Calculated properties

Compound; Symmetry; Theory; Result
Al6CuLa2Si4; R-3m; DFT (r2SCAN); "⟨V_Bader⟩(La) 23.2 Å^3; ⟨V_Bader⟩(Cu) 29.2 Å^3; ⟨V_Bader⟩(Al) 9.0 Å^3; ⟨V_Bader⟩(Si) 33.5 Å^3"
Ca2InRuO6; C2/m; DFT (r2SCAN); avg. spin mag. moment per Ru (own + induced) 3 μ_B